DFT results

At the r2SCAN level, GaSb in F-43m, no. 216 (in tension along [111], other stresses relaxed) shows a bond distance r_Ga–Sb (bond with the largest elongation, ε$_{tensile}$ = 0%) of 2.657 angstrom, a bond distance r_Ga–Sb (bond with the largest elongation, ε$_{tensile}$ = 1%) of 2.672 angstrom, a bond distance r_Ga–Sb (bond with the largest elongation, ε$_{tensile}$ = 2.5%) of 2.697 angstrom, a bond distance r_Ga–Sb (bond with the largest elongation, ε$_{tensile}$ = 5%) of 2.745 angstrom, a bond distance r_Ga–Sb (bond with the largest elongation, ε$_{tensile}$ = 7.5%) of 2.798 angstrom and a bond distance r_Ga–Sb (bond with the largest elongation, ε$_{tensile}$ = 10%) of 2.858 angstrom.